Relaxed structures from a DFT study of Ge on Si's site next to a vacancy of Si in SiC (P63mc)

They can include metastable forms and reference structures, such as a clean host or a free molecule. Learned potentials proposed many of the starting structures, and made any amorphous part.

A periodic cell (C80GeSi78, charge -3, net moment 1 μB), relaxed in HSE06:
159
Lattice="-6.1558 10.6622 0 7.6948 -2.6655 -10.0772 -12.3116 -5.3311 0" pbc="T T T"
Si 0.001 0.005 -10.076
Ge -4.618 2.713 -10.062
Si -1.507 2.696 -10.065
C -6.159 -5.329 -8.186
C -3.086 -5.333 -8.187
C -7.694 -2.667 -8.189
C -4.616 -2.661 -8.192
C -1.537 -2.664 -8.189
C 1.54 -2.671 -8.192
C 4.615 -2.672 -8.189
C -9.227 -0.002 -8.185
C -6.155 0.002 -8.189
C -3.074 0.008 -8.187
C 0.004 0.004 -8.184
C 3.077 -0.005 -8.19
C -10.776 2.663 -8.185
C -7.697 2.666 -8.19
C -1.532 2.67 -8.179
C 1.542 2.667 -8.187
C -6.16 5.33 -8.191
C 0.004 5.329 -8.185
C -4.62 2.671 -8.113
C -3.079 5.317 -8.014
Si -4.622 -6.223 -7.559
Si -6.154 -3.555 -7.559
Si -3.074 -3.553 -7.563
Si 0.014 -3.563 -7.567
Si -7.693 -0.888 -7.556
Si -4.612 -0.882 -7.559
Si -1.535 -0.888 -7.559
Si 1.539 -0.908 -7.566
Si 4.613 -0.908 -7.567
Si -9.235 1.778 -7.56
Si -0.003 1.782 -7.554
Si 3.075 1.77 -7.562
Si -7.684 4.45 -7.565
Si 1.53 4.449 -7.561
Si -1.576 4.471 -7.565
Si -3.079 7.053 -7.582
Si -0.014 7.099 -7.564
Si -6.156 1.783 -7.544
Si -3.07 1.791 -7.545
Si -4.581 4.478 -7.548
C -7.696 -6.217 -5.666
C -9.236 -3.557 -5.67
C -6.154 -3.551 -5.67
C -3.078 -3.552 -5.673
C -10.764 -0.889 -5.659
C -7.692 -0.89 -5.665
C -4.615 -0.883 -5.671
C -1.54 -0.889 -5.665
C 1.534 -0.889 -5.664
C -12.312 1.776 -5.658
C -9.234 1.776 -5.661
C -6.164 1.773 -5.656
C -3.072 1.782 -5.653
C 0.004 1.773 -5.656
C -10.776 4.443 -5.663
C -7.697 4.44 -5.668
C -6.152 7.104 -5.666
C -4.644 4.432 -5.63
C -1.509 4.428 -5.637
C -3.078 7.134 -5.648
Si -3.076 5.331 -5.084
Si -6.161 -5.328 -5.04
Si -10.772 -2.667 -5.036
Si -7.696 -2.669 -5.04
Si -4.614 -2.658 -5.03
Si -1.533 -2.672 -5.039
Si -12.309 -0.006 -5.032
Si -9.228 -0.002 -5.033
Si -6.152 0.001 -5.031
Si -3.078 0.005 -5.032
Si -0.003 -0.004 -5.034
Si 3.072 -0.004 -5.044
Si -10.775 2.665 -5.039
Si -7.695 2.667 -5.033
Si -4.622 2.67 -5.029
Si -1.532 2.67 -5.025
Si -9.229 5.333 -5.047
Si -6.156 5.327 -5.03
Si -4.612 7.994 -5.036
Si -1.548 7.997 -5.039
C -9.243 -5.334 -3.156
C -7.703 -2.671 -3.175
C -4.617 -2.649 -3.164
C -6.15 0.004 -3.165
C -3.084 0.003 -3.164
C -10.766 2.67 -3.151
C -12.317 5.336 -3.156
C -9.224 5.335 -3.171
C -3.074 5.331 -3.16
C -7.691 7.987 -3.168
C -10.775 -2.665 -3.147
C -12.302 0.005 -3.139
C -9.227 0 -3.145
C -0.009 -0.005 -3.145
C -13.846 2.668 -3.149
C -7.695 2.667 -3.146
C -4.616 2.66 -3.14
C -1.538 2.659 -3.137
C -6.157 5.332 -3.14
C -4.621 7.998 -3.143
Si -10.783 -4.446 -2.516
Si -7.705 -4.429 -2.531
Si -12.315 -1.777 -2.513
Si -9.224 -1.781 -2.504
Si -6.166 -1.775 -2.47
Si -3.069 -1.776 -2.469
Si -13.853 0.887 -2.523
Si -10.763 0.893 -2.512
Si -7.679 0.882 -2.502
Si -4.616 0.875 -2.512
Si -1.555 0.877 -2.499
Si -15.391 3.552 -2.52
Si -12.308 3.557 -2.52
Si -9.229 3.569 -2.514
Si -6.152 3.554 -2.514
Si -3.079 3.555 -2.52
Si -10.762 6.249 -2.544
Si -7.694 6.229 -2.516
Si -4.612 6.218 -2.522
Si -6.17 8.877 -2.501
C -6.322 -1.701 -0.701
C -10.709 6.073 -0.724
C -13.918 6.258 -0.65
C -9.072 8.958 -0.698
C -10.792 -4.442 -0.622
C -12.326 -1.765 -0.62
C -9.283 -1.777 -0.615
C -13.855 0.882 -0.624
C -10.766 0.896 -0.619
C -7.696 0.918 -0.614
C -4.618 0.881 -0.625
C -1.541 0.914 -0.61
C -12.313 3.504 -0.638
C -15.375 3.556 -0.623
C -9.223 3.567 -0.619
C -6.15 3.557 -0.619
C -3.085 3.553 -0.622
C -7.668 6.225 -0.624
C -4.604 6.22 -0.623
C -6.117 8.875 -0.611
Si -10.792 -2.662 -0.001
Si -7.678 -2.622 -0.022
Si -6.152 -0.061 -0.021
Si -3.085 -0.062 -0.019
Si -12.307 0.007 -0.004
Si -9.222 -0.001 -0.006
Si -0.019 -0.008 -0.005
Si -4.619 2.643 -0.006
Si -16.914 2.668 -0.001
Si -13.848 2.659 -0.004
Si -10.761 2.673 -0.002
Si -1.544 2.668 -0.001
Si -15.404 5.341 -0.007
Si -6.149 5.336 -0.003
Si -3.078 5.324 -0.003
Si -7.725 8.025 -0.016

A periodic cell (C80GeSi78, charge -2, net moment 2 μB), relaxed in HSE06:
159
Lattice="-6.1558 10.6622 0 7.6948 -2.6655 -10.0772 -12.3116 -5.3311 0" pbc="T T T"
Si -0.004 -5.326 -10.066
Si 1.559 -2.671 -10.068
Si 0.006 0.003 -10.075
Ge -4.607 2.701 -10.058
Si -1.511 2.688 -10.068
C -6.158 -5.33 -8.188
C -3.081 -5.333 -8.189
C -7.695 -2.666 -8.189
C -4.616 -2.663 -8.193
C -1.536 -2.665 -8.189
C 1.541 -2.666 -8.184
C 4.612 -2.671 -8.188
C -9.233 -0.002 -8.187
C -6.157 0.001 -8.189
C -3.075 0.005 -8.188
C 0.004 0.002 -8.185
C 3.078 -0.002 -8.189
C -10.777 2.663 -8.187
C -7.696 2.664 -8.189
C -1.536 2.669 -8.182
C 1.54 2.666 -8.188
C -6.159 5.327 -8.181
C -0.006 5.329 -8.188
C -4.62 2.669 -8.11
C -3.094 5.322 -8.035
Si -4.621 -6.223 -7.561
Si -6.156 -3.556 -7.561
Si -3.075 -3.554 -7.563
Si 0.01 -3.56 -7.561
Si -7.696 -0.888 -7.56
Si -4.614 -0.884 -7.562
Si -1.536 -0.887 -7.559
Si 1.54 -0.898 -7.558
Si 4.613 -0.905 -7.565
Si -9.238 1.777 -7.56
Si -0.005 1.783 -7.556
Si 3.075 1.774 -7.561
Si -7.689 4.444 -7.559
Si 1.525 4.448 -7.562
Si -1.586 4.47 -7.57
Si -3.079 7.054 -7.572
Si -0.014 7.1 -7.564
Si -6.157 1.78 -7.544
Si -3.07 1.788 -7.544
Si -4.581 4.471 -7.539
C -7.696 -6.217 -5.666
C -9.236 -3.556 -5.667
C -6.155 -3.552 -5.671
C -3.077 -3.554 -5.673
C -10.768 -0.889 -5.662
C -7.694 -0.889 -5.667
C -4.616 -0.885 -5.672
C -1.54 -0.889 -5.665
C 1.535 -0.887 -5.661
C -12.314 1.776 -5.66
C -9.235 1.777 -5.663
C -6.164 1.773 -5.654
C -3.073 1.781 -5.653
C 0.002 1.774 -5.658
C -10.775 4.443 -5.665
C -7.697 4.439 -5.666
C -6.152 7.104 -5.664
C -4.643 4.432 -5.627
C -1.518 4.431 -5.644
C -3.079 7.132 -5.647
Si -3.078 5.332 -5.074
Si -6.161 -5.33 -5.042
Si -7.696 -2.667 -5.047
Si -4.615 -2.661 -5.044
Si -1.534 -2.67 -5.041
Si -9.232 -0.001 -5.039
Si -6.154 0.001 -5.04
Si -3.078 0.006 -5.036
Si -0.003 -0.002 -5.036
Si 3.074 -0.003 -5.044
Si -10.776 2.664 -5.041
Si -7.696 2.666 -5.035
Si -4.621 2.669 -5.029
Si -1.534 2.672 -5.029
Si 1.538 2.666 -5.039
Si -9.229 5.331 -5.048
Si -6.156 5.326 -5.028
Si -0.002 5.326 -5.036
Si -4.612 7.996 -5.034
Si -1.547 7.997 -5.039
C -9.24 -5.333 -3.155
C -7.698 -2.666 -3.17
C -4.613 -2.658 -3.166
C -6.152 0.003 -3.162
C -3.084 0.004 -3.164
C -10.767 2.669 -3.153
C -12.316 5.335 -3.156
C -9.222 5.332 -3.172
C -3.075 5.331 -3.157
C -7.693 7.989 -3.167
C -10.773 -2.666 -3.149
C -12.304 0.004 -3.142
C -9.229 0.001 -3.149
C -0.008 -0.004 -3.146
C -13.847 2.667 -3.149
C -7.693 2.667 -3.147
C -4.616 2.661 -3.14
C -1.537 2.661 -3.14
C -6.157 5.333 -3.14
C -4.621 7.998 -3.143
Si -10.781 -4.446 -2.518
Si -7.702 -4.434 -2.531
Si -12.313 -1.776 -2.516
Si -9.229 -1.778 -2.516
Si -6.149 -1.779 -2.527
Si -3.07 -1.773 -2.488
Si -13.853 0.887 -2.523
Si -10.767 0.893 -2.516
Si -7.685 0.887 -2.514
Si -4.613 0.881 -2.516
Si -1.551 0.881 -2.505
Si -15.39 3.552 -2.52
Si -12.309 3.554 -2.522
Si -9.23 3.565 -2.516
Si -6.152 3.556 -2.515
Si -3.077 3.556 -2.52
Si -10.758 6.235 -2.541
Si -7.694 6.226 -2.517
Si -4.612 6.219 -2.521
Si -6.168 8.879 -2.506
C -6.319 -1.686 -0.7
C -10.707 6.086 -0.722
C -9.108 8.953 -0.698
C -10.787 -4.444 -0.623
C -12.313 -1.769 -0.622
C -9.252 -1.774 -0.622
C -13.853 0.881 -0.624
C -10.763 0.89 -0.622
C -7.69 0.899 -0.62
C -4.613 0.89 -0.624
C -1.542 0.907 -0.615
C -12.312 3.5 -0.639
C -15.381 3.554 -0.624
C -9.22 3.556 -0.621
C -6.149 3.556 -0.62
C -3.078 3.555 -0.623
C -7.673 6.222 -0.625
C -4.607 6.219 -0.623
C -13.909 6.25 -0.647
C -6.137 8.876 -0.615
Si -10.781 -2.666 -0.001
Si -12.307 0.004 -0.004
Si -9.225 0.001 -0.002
Si -3.086 -0.047 -0.01
Si -0.017 -0.007 -0.004
Si -16.924 2.667 -0.002
Si -13.85 2.656 -0.003
Si -10.761 2.668 -0.002
Si -4.614 2.657 -0.003
Si -1.539 2.667 -0.001
Si -15.405 5.333 -0.004
Si -6.15 5.336 -0.003
Si -3.077 5.327 -0.003
Si -7.733 8.012 -0.011

A periodic cell (C80GeSi78, charge -1, net moment 3 μB), relaxed in HSE06:
159
Lattice="-6.1558 10.6622 0 7.6948 -2.6655 -10.0772 -12.3116 -5.3311 0" pbc="T T T"
Si 0.004 -5.326 -10.064
Si -7.699 2.662 -10.066
Si -4.609 2.661 -10.074
C -6.155 -5.331 -8.193
C -3.075 -5.331 -8.195
C -7.694 -2.665 -8.191
C -4.616 -2.665 -8.192
C -1.538 -2.665 -8.189
C 1.539 -2.664 -8.189
C 4.617 -2.665 -8.191
C -9.235 0 -8.19
C -6.158 0 -8.193
C -3.076 0 -8.19
C 0 0 -8.189
C 3.077 0.001 -8.192
C -10.774 2.663 -8.193
C -7.701 2.661 -8.182
C -4.621 2.658 -8.171
C -1.53 2.661 -8.183
C 1.541 2.665 -8.188
C -6.154 5.337 -8.18
C -3.078 5.341 -8.184
C 0 5.331 -8.188
Si -4.613 -6.221 -7.563
Si -6.154 -3.553 -7.559
Si -3.078 -3.554 -7.557
Si 0 -3.552 -7.552
Si -7.694 -0.886 -7.562
Si -4.617 -0.885 -7.561
Si -1.54 -0.888 -7.557
Si 1.537 -0.889 -7.561
Si 4.616 -0.889 -7.562
Si -9.237 1.776 -7.554
Si -6.158 1.776 -7.551
Si -3.075 1.779 -7.556
Si 0.002 1.776 -7.555
Si 3.079 1.777 -7.558
Si -7.693 4.442 -7.557
Si -4.613 4.442 -7.558
Si -1.542 4.441 -7.563
Si 1.538 4.442 -7.558
Si -3.078 7.11 -7.555
Si -0.001 7.109 -7.558
C -7.697 -6.22 -5.675
C -9.231 -3.554 -5.663
C -6.155 -3.553 -5.67
C -3.078 -3.554 -5.668
C -10.772 -0.889 -5.663
C -7.695 -0.882 -5.671
C -4.618 -0.884 -5.674
C -1.541 -0.89 -5.663
C 1.533 -0.891 -5.67
C -12.311 1.778 -5.663
C -9.236 1.777 -5.662
C -6.159 1.777 -5.658
C -3.076 1.777 -5.66
C 0.003 1.775 -5.659
C -10.765 4.438 -5.68
C -7.692 4.441 -5.672
C -4.616 4.444 -5.661
C -1.538 4.443 -5.663
C -6.158 7.109 -5.66
C -3.077 7.111 -5.659
Si -6.135 -5.331 -5.049
Si -10.77 -2.667 -5.038
Si -7.689 -2.657 -5.048
Si -4.617 -2.675 -5.031
Si -1.544 -2.668 -5.035
Si -9.233 0.002 -5.039
Si -6.153 0.001 -5.036
Si -3.082 -0.002 -5.036
Si -0.003 -0.002 -5.039
Si 3.074 -0.006 -5.047
Si -13.849 2.671 -5.035
Si -10.772 2.669 -5.037
Si -7.697 2.67 -5.034
Si -4.617 2.666 -5.039
Si -1.538 2.666 -5.039
Si -9.242 5.336 -5.031
Si -6.159 5.33 -5.035
Si -3.078 5.332 -5.039
Si 0 5.332 -5.04
Si -4.619 7.996 -5.038
C -9.29 -5.358 -3.17
C -7.696 -2.601 -3.173
C -4.618 -2.514 -3.2
C -12.31 -0.002 -3.15
C -9.237 0.005 -3.15
C -10.767 2.652 -3.15
C -12.367 5.224 -3.225
C -9.111 5.259 -3.199
C -10.772 -2.666 -3.148
C -6.16 0.016 -3.148
C -3.073 0.008 -3.147
C -0.012 -0.001 -3.15
C -13.851 2.655 -3.146
C -7.696 2.66 -3.147
C -4.616 2.668 -3.149
C -1.537 2.669 -3.15
C -6.147 5.334 -3.147
C -3.075 5.328 -3.15
C -7.693 7.998 -3.149
C -4.621 7.99 -3.149
Si -10.786 -4.448 -2.522
Ge -7.667 -4.437 -2.514
Si -12.31 -1.776 -2.521
Si -9.234 -1.766 -2.522
Si -6.15 -1.771 -2.518
Si -3.08 -1.79 -2.515
Si -13.85 0.885 -2.52
Si -10.77 0.889 -2.521
Si -7.695 0.893 -2.52
Si -4.617 0.889 -2.522
Si -1.544 0.891 -2.521
Si -15.394 3.546 -2.523
Si -12.288 3.546 -2.515
Si -9.245 3.564 -2.516
Si -6.161 3.557 -2.522
Si -3.079 3.554 -2.521
Si -7.71 6.224 -2.516
Si -4.616 6.216 -2.521
Si -6.16 8.882 -2.521
C -10.774 -4.444 -0.626
C -12.311 -1.777 -0.626
C -9.232 -1.778 -0.625
C -6.16 -1.773 -0.624
C -13.85 0.886 -0.625
C -10.772 0.888 -0.624
C -7.695 0.889 -0.623
C -4.617 0.889 -0.625
C -1.539 0.89 -0.625
C -12.312 3.548 -0.622
C -9.232 3.549 -0.623
C -15.39 3.554 -0.626
C -6.157 3.554 -0.625
C -3.078 3.554 -0.626
C -13.853 6.22 -0.556
C -7.689 6.221 -0.622
C -4.614 6.219 -0.624
C -9.23 8.889 -0.623
C -6.156 8.884 -0.625
C -10.773 6.218 -0.467
Si -10.77 -2.666 -0.004
Si -12.31 0 -0.002
Si -9.232 0 -0.001
Si -6.157 -0.001 -0.002
Si -3.078 -0.002 -0.004
Si -0.001 -0.002 -0.003
Si -13.849 2.666 -0.004
Si -10.771 2.668 -0.001
Si -7.698 2.666 -0.003
Si -4.619 2.665 -0.004
Si -1.538 2.666 -0.003
Si -9.235 5.331 -0.018
Si -6.157 5.332 -0.003
Si -3.077 5.331 -0.002
Si -10.773 7.995 -0.019
Si -7.698 7.995 -0.001
Si -4.617 7.997 -0.003

A periodic cell (C80GeSi78), relaxed in HSE06:
159
Lattice="-6.1558 10.6622 0 7.6948 -2.6655 -10.0772 -12.3116 -5.3311 0" pbc="T T T"
Si 0 -5.324 -10.06
Si -3.078 -0.002 -10.074
Si -4.632 2.649 -10.061
Si -7.705 2.66 -10.066
Si 0 5.332 -10.074
C -6.155 -5.331 -8.194
C -3.075 -5.332 -8.196
C -7.695 -2.666 -8.19
C -4.616 -2.665 -8.193
C -1.538 -2.665 -8.19
C 1.538 -2.664 -8.189
C 4.617 -2.664 -8.191
C -9.236 -0.001 -8.191
C -6.158 0 -8.192
C -3.077 0 -8.189
C -0.002 0.001 -8.19
C 3.076 0.001 -8.192
C -10.774 2.662 -8.194
C -7.701 2.66 -8.183
C -4.621 2.658 -8.168
C -1.534 2.663 -8.183
C 1.54 2.665 -8.189
C -6.154 5.337 -8.18
C -3.078 5.341 -8.181
C 0 5.331 -8.187
Si -4.613 -6.224 -7.572
Si -6.155 -3.554 -7.564
Si -3.077 -3.554 -7.565
Si 0 -3.551 -7.553
Si -7.696 -0.887 -7.562
Si -4.618 -0.886 -7.564
Si -1.54 -0.889 -7.558
Si 1.536 -0.888 -7.561
Si 4.615 -0.888 -7.566
Si -9.238 1.775 -7.556
Si -6.162 1.773 -7.55
Si -3.076 1.776 -7.553
Si 0.004 1.775 -7.555
Si 3.079 1.777 -7.559
Si -7.692 4.44 -7.564
Si -4.615 4.443 -7.555
Si -1.54 4.444 -7.559
Si 1.539 4.442 -7.558
Si -3.079 7.115 -7.553
Si -0.001 7.109 -7.559
C -7.698 -6.222 -5.674
C -9.231 -3.554 -5.663
C -6.154 -3.555 -5.668
C -3.076 -3.554 -5.672
C -10.772 -0.89 -5.663
C -7.694 -0.883 -5.671
C -4.617 -0.881 -5.673
C -1.541 -0.889 -5.663
C 1.533 -0.891 -5.67
C -12.312 1.777 -5.664
C -9.235 1.775 -5.663
C -6.158 1.777 -5.659
C -3.076 1.778 -5.66
C 0.002 1.776 -5.661
C -10.764 4.434 -5.685
C -7.687 4.438 -5.677
C -4.615 4.444 -5.661
C -1.538 4.443 -5.664
C -6.158 7.109 -5.661
C -3.078 7.11 -5.66
Si -6.135 -5.337 -5.074
Si -7.691 -2.656 -5.05
Si -4.614 -2.671 -5.056
Si -9.236 5.331 -5.067
Si -10.77 -2.667 -5.039
Si -1.541 -2.666 -5.039
Si -9.233 0 -5.04
Si -6.155 0.002 -5.039
Si -3.078 0.001 -5.038
Si -0.003 -0.001 -5.04
Si 3.072 -0.005 -5.05
Si -10.772 2.663 -5.041
Si -7.697 2.666 -5.04
Si -4.617 2.667 -5.039
Si -1.537 2.667 -5.039
Si -6.156 5.331 -5.04
Si -3.077 5.332 -5.04
Si 0 5.331 -5.04
Si -4.619 7.996 -5.039
Si -1.538 7.997 -5.038
C -9.289 -5.362 -3.172
C -7.693 -2.603 -3.172
C -4.61 -2.47 -3.213
C -12.311 -0.003 -3.151
C -9.236 0.003 -3.151
C -6.157 0.02 -3.151
C -0.01 -0.001 -3.151
C -10.768 2.647 -3.151
C -7.693 2.662 -3.151
C -4.617 2.67 -3.15
C -1.537 2.67 -3.151
C -12.397 5.195 -3.237
C -9.08 5.238 -3.228
C -6.15 5.331 -3.151
C -3.078 5.328 -3.151
C -7.692 8.001 -3.15
C -4.622 7.989 -3.151
C -10.771 -2.667 -3.149
C -3.073 0.015 -3.149
C -13.856 2.651 -3.148
Si -10.787 -4.446 -2.522
Ge -7.682 -4.433 -2.508
Si -12.31 -1.777 -2.521
Si -9.237 -1.766 -2.521
Si -6.165 -1.756 -2.51
Si -3.059 -1.768 -2.509
Si -13.852 0.879 -2.519
Si -10.771 0.881 -2.52
Si -7.698 0.892 -2.519
Si -4.616 0.895 -2.52
Si -1.539 0.896 -2.52
Si -15.397 3.542 -2.522
Si -12.295 3.516 -2.508
Si -9.246 3.54 -2.514
Si -6.159 3.556 -2.521
Si -3.078 3.554 -2.521
Si -7.691 6.234 -2.514
Si -4.615 6.216 -2.52
Si -6.155 8.885 -2.52
C -10.774 -4.444 -0.627
C -12.311 -1.777 -0.627
C -9.232 -1.778 -0.626
C -6.163 -1.77 -0.623
C -13.852 0.885 -0.625
C -10.772 0.887 -0.625
C -7.697 0.89 -0.625
C -4.618 0.89 -0.625
C -1.538 0.891 -0.626
C -12.314 3.546 -0.62
C -15.391 3.553 -0.626
C -9.236 3.55 -0.625
C -6.158 3.555 -0.626
C -3.079 3.554 -0.626
C -13.857 6.22 -0.555
C -7.692 6.223 -0.625
C -4.616 6.219 -0.625
C -9.229 8.891 -0.621
C -6.157 8.884 -0.626
C -10.782 6.224 -0.424
Si -10.772 -2.666 -0.006
Si -12.311 -0.001 -0.003
Si -9.233 0 -0.001
Si -6.158 0.006 0
Si -3.077 0.005 -0.001
Si -0.002 -0.002 -0.004
Si -13.854 2.661 -0.002
Si -7.696 2.666 -0.002
Si -4.618 2.667 -0.003
Si -1.539 2.667 -0.004
Si -9.219 5.323 -0.006
Si -6.154 5.331 -0.002
Si -3.078 5.329 -0.002
Si -10.775 8.021 -0.005
Si -4.618 7.996 -0.002

A periodic cell (C80GeSi78, net moment 2 μB), relaxed in HSE06:
159
Lattice="-6.1558 10.6622 0 7.6948 -2.6655 -10.0772 -12.3116 -5.3311 0" pbc="T T T"
Si 0.003 -5.326 -10.061
Si -3.076 -0.003 -10.074
Si -4.625 2.647 -10.06
Si -7.702 2.66 -10.067
Si -1.518 2.653 -10.073
Si 0.001 5.332 -10.074
C -6.155 -5.332 -8.195
C -3.075 -5.331 -8.197
C -7.694 -2.665 -8.192
C -4.616 -2.664 -8.194
C -1.537 -2.665 -8.19
C 1.539 -2.666 -8.19
C 4.617 -2.667 -8.194
C -9.235 -0.001 -8.191
C -6.158 0.001 -8.195
C -3.075 0 -8.19
C 0.001 -0.001 -8.189
C 3.076 0.001 -8.194
C -10.773 2.662 -8.195
C -7.7 2.662 -8.182
C -4.619 2.658 -8.167
C -1.527 2.659 -8.175
C 1.542 2.664 -8.188
C -6.154 5.336 -8.18
C -3.077 5.338 -8.181
C 0.001 5.331 -8.187
Si -4.613 -6.224 -7.573
Si -6.155 -3.553 -7.567
Si -3.076 -3.553 -7.566
Si 0.001 -3.552 -7.554
Si -7.695 -0.887 -7.564
Si -4.617 -0.884 -7.567
Si -1.539 -0.889 -7.558
Si 1.538 -0.89 -7.562
Si 4.614 -0.89 -7.57
Si -9.237 1.775 -7.556
Si -6.161 1.774 -7.551
Si -3.073 1.776 -7.552
Si 0.008 1.773 -7.551
Si 3.081 1.776 -7.559
Si -7.694 4.442 -7.561
Si -4.615 4.442 -7.555
Si -1.538 4.442 -7.558
Si 1.54 4.441 -7.558
Si -3.078 7.112 -7.555
Si 0 7.108 -7.559
C -7.702 -6.225 -5.681
C -9.23 -3.555 -5.664
C -6.155 -3.554 -5.673
C -3.078 -3.552 -5.673
C -10.772 -0.89 -5.663
C -7.694 -0.882 -5.672
C -4.618 -0.877 -5.679
C -1.541 -0.889 -5.663
C 1.533 -0.892 -5.671
C -12.311 1.777 -5.664
C -9.235 1.776 -5.663
C -6.159 1.78 -5.659
C -3.075 1.779 -5.659
C 0.004 1.775 -5.658
C -10.766 4.435 -5.686
C -7.693 4.442 -5.669
C -4.617 4.444 -5.661
C -1.538 4.443 -5.663
C -6.158 7.109 -5.661
C -3.079 7.109 -5.661
Si -6.142 -5.338 -5.081
Si -7.691 -2.656 -5.053
Si -4.616 -2.665 -5.063
Si 3.072 -0.006 -5.052
Si -9.246 5.337 -5.062
Si -10.769 -2.667 -5.038
Si -1.541 -2.665 -5.039
Si -9.233 0 -5.041
Si -6.156 0.004 -5.041
Si -3.079 0.002 -5.039
Si -0.002 -0.002 -5.04
Si -10.772 2.664 -5.042
Si -7.699 2.668 -5.038
Si -4.617 2.667 -5.039
Si -1.536 2.666 -5.039
Si -6.158 5.332 -5.039
Si -3.078 5.331 -5.04
Si 0.001 5.331 -5.04
Si -4.619 7.996 -5.04
Si -1.539 7.997 -5.04
C -12.403 5.19 -3.253
C -9.287 -5.362 -3.173
C -7.692 -2.602 -3.175
C -4.61 -2.46 -3.228
C -12.311 -0.003 -3.151
C -9.235 0.004 -3.152
C -6.158 0.023 -3.152
C -3.072 0.017 -3.151
C -0.009 -0.001 -3.151
C -10.768 2.647 -3.151
C -4.618 2.671 -3.15
C -1.536 2.67 -3.151
C -9.096 5.247 -3.211
C -3.079 5.327 -3.151
C -4.622 7.989 -3.151
C -10.769 -2.667 -3.149
C -13.857 2.65 -3.15
C -7.696 2.666 -3.15
C -6.154 5.332 -3.149
C -7.692 8.001 -3.15
Si -10.786 -4.446 -2.523
Ge -7.678 -4.433 -2.512
Si -12.309 -1.777 -2.521
Si -9.236 -1.766 -2.522
Si -6.164 -1.755 -2.515
Si -3.06 -1.767 -2.514
Si -13.853 0.878 -2.52
Si -10.771 0.88 -2.52
Si -7.699 0.893 -2.519
Si -4.616 0.896 -2.521
Si -1.538 0.896 -2.521
Si -15.396 3.542 -2.523
Si -12.297 3.517 -2.513
Si -9.25 3.54 -2.506
Si -6.159 3.557 -2.52
Si -3.078 3.554 -2.521
Si -7.693 6.238 -2.506
Si -4.616 6.217 -2.52
Si -6.155 8.886 -2.52
C -10.772 -4.444 -0.627
C -12.309 -1.778 -0.627
C -9.229 -1.779 -0.626
C -6.158 -1.775 -0.626
C -13.85 0.885 -0.626
C -10.771 0.886 -0.625
C -7.694 0.888 -0.625
C -4.616 0.889 -0.626
C -1.537 0.89 -0.627
C -12.311 3.545 -0.624
C -9.232 3.547 -0.621
C -15.389 3.554 -0.627
C -6.157 3.554 -0.625
C -3.078 3.553 -0.627
C -13.85 6.219 -0.556
C -7.688 6.221 -0.62
C -4.614 6.219 -0.625
C -9.227 8.889 -0.625
C -6.155 8.884 -0.626
C -10.765 6.214 -0.413
Si -10.77 -2.666 -0.007
Si -12.31 -0.001 -0.004
Si -9.232 -0.001 -0.001
Si -6.155 0.002 -0.002
Si -3.076 0.003 -0.004
Si 0 -0.002 -0.005
Si -13.853 2.662 -0.005
Si -7.692 2.663 0
Si -4.617 2.666 -0.004
Si -1.538 2.666 -0.006
Si -6.151 5.33 0
Si -3.077 5.329 -0.003
Si -10.769 8.015 -0.005
Si -4.617 7.996 -0.002
